Q: What does r2SCAN give for VWSi$_{4}$(010) in No. 65 (3.9 Å thick film)?
A: The density of states within about 0.2 eV of the Fermi level is 1.081 states/eV per atom.

Q: What does PBEsol give for Ta2NbGe6 in C222?
A: The density of states within about 0.2 eV of the Fermi level is 0.388 states/eV per atom.

Task: estimate the LDA result for CoPtAl$_{2}$ in No. 123.
Answer: density of states within about 0.2 eV of the Fermi level 0.485 states/eV per atom, spin polarisation near the Fermi level -8.20 % and largest spin moment on one atom 0.618 μB

Task: estimate the MS2 result for a two-dimensional (2D) nanosheet of FeS in No. 129 (3L) (remark: doubtful).
Answer: density of states within about 0.2 eV of the Fermi level 0.493 states/eV per atom

In the lab, Mn3Ga (P63/mmc) shows an ordered moment of 2.4 μB (D0_19, for Mn).
Task: estimate the PBEsol result for hexagonal Mn$_{3}$Ga (remark: not the ground state; doubtful: the run may have ended in a false, metastable or unconverged electronic or spin state).
Answer: density of states within about 0.2 eV of the Fermi level 1.593 states/eV per atom, spin polarisation near the Fermi level 60.32 % and largest spin moment on one atom 1.111 μB

Q: What does PBEsol give for a (111) surface slab of TiH$_{2}$ (~10 Å thick, outermost H replaced by Cl)?
A: The density of states within about 0.2 eV of the Fermi level is 0.504 states/eV per atom.

Q: What does LDA give for a (0001) surface slab of Mg$_{3}$Sn (~10 Å thick, outermost Mg replaced by Cd)?
A: The density of states within about 0.2 eV of the Fermi level is 0.386 states/eV per atom.

Task: estimate the LDA result for the (10-10) surface of Ni2In3 in P-3m1 (7.5 Å film).
Answer: density of states within about 0.2 eV of the Fermi level 0.482 states/eV per atom

Q: What does r2SCAN give for a two-dimensional (2D) nanosheet of Pt$_{3}$Se$_{4}$Te$_{2}$ in No. 156 (1 monolayer)?
A: The density of states within about 0.2 eV of the Fermi level is 0.227 states/eV per atom.

Q: What does PBE give for C49 HfSi$_{2}$(001) in No. 63 (7.3 Å thick film)?
A: The density of states within about 0.2 eV of the Fermi level is 0.353 states/eV per atom.

Q: What does PBE give for FeCoNi(11-20) in No. 156 (6.3 Å thick film)?
A: The density of states within about 0.2 eV of the Fermi level is 1.206 states/eV per atom, the spin polarisation near the Fermi level is -72.70 % and the largest spin moment on one atom is 2.942 μB.

Q: What does PBE give for the (010) surface of HfWCo2Si2 in Pmc21 (14.1 Å film)?
A: The density of states within about 0.2 eV of the Fermi level is 0.686 states/eV per atom.

Task: estimate the PW91 result for ordered Zr$_{0.8}$Ti$_{0.2}$C(100) in No. 12 (19.0 Å thick film).
Answer: density of states within about 0.2 eV of the Fermi level 0.294 states/eV per atom

Q: What does r2SCAN give for VCoB$_{2}$ in No. 119?
A: The density of states within about 0.2 eV of the Fermi level is 0.433 states/eV per atom.

Task: estimate the r2SCAN result for Co$_{2}$NiSi$_{6}$(11-20) in No. 164 (5.7 Å thick film).
Answer: density of states within about 0.2 eV of the Fermi level 0.493 states/eV per atom

Q: What does PBEsol give for the (001) surface of MgNiTe4 in P21/c (6.7 Å film)?
A: The density of states within about 0.2 eV of the Fermi level is 0.350 states/eV per atom.

Q: What does PBE give for NbGeSb(100) in No. 129 (3.7 Å thick film)?
A: The density of states within about 0.2 eV of the Fermi level is 1.007 states/eV per atom.

Task: estimate the LDA result for Zr$_{3}$CN$_{2}$(10-10) in No. 164 (5.6 Å thick film).
Answer: density of states within about 0.2 eV of the Fermi level 0.500 states/eV per atom

Q: What does r2SCAN give for PtCuAl$_{4}$(11-20) in No. 166 (8.2 Å thick film)?
A: The density of states within about 0.2 eV of the Fermi level is 0.387 states/eV per atom.

Q: What does PBE give for omega-phase Ti(11-20) (4.5 Å thick film)?
A: The density of states within about 0.2 eV of the Fermi level is 2.139 states/eV per atom.

Task: estimate the PBE result for the (001) surface of Ta4InTe4Se4 in F-43m (5.6 Å film).
Answer: density of states within about 0.2 eV of the Fermi level 0.682 states/eV per atom

Q: What does PBEsol give for PdPtSn$_{8}$ in No. 21?
A: The density of states within about 0.2 eV of the Fermi level is 0.347 states/eV per atom.

Task: estimate the r²SCAN+D3(BJ) result for a sheet of Nb2CS2 in R-3m (3 layers).
Answer: density of states within about 0.2 eV of the Fermi level 0.308 states/eV per atom

Task: estimate the PBE result for CsCl-type RuSi in No. 221.
Answer: density of states within about 0.2 eV of the Fermi level 0.127 states/eV per atom